| Formula | Case | Functional | Remark | WF [eV] |
|---|---|---|---|---|
| HfSnSe2Te2 | sheet, +4% uniaxial strain in its plane, at right angles to a shortest lattice vector | r2SCAN | doubtful | 5.71 |
| TaSe2 | ultrathin sheet | PBEsol | - | 5.44 |
| WMoTe4 | ultrathin sheet, biaxially strained in plane by -0.75% | PBE | - | 4.25 |
| NbTeSe | ultrathin sheet | HSEsol | doubtful: this k-mesh is coarse for a metal | 4.91 |
| ZrTiSe2Te2 | sheet, +3% biaxial strain in its plane | r2SCAN | - | 5.04 |
| CoBr2 | ultrathin sheet | PBEsol | - | 5.67 |
| MnPS3 | ultrathin sheet | PBEsol | not the ground state | 5.03 |
| WMoS4 | ultrathin sheet, +1.5% in-plane uniaxial strain perpendicular to the shortest lattice vector, other dimensions fixed | PBE | - | 5.79 |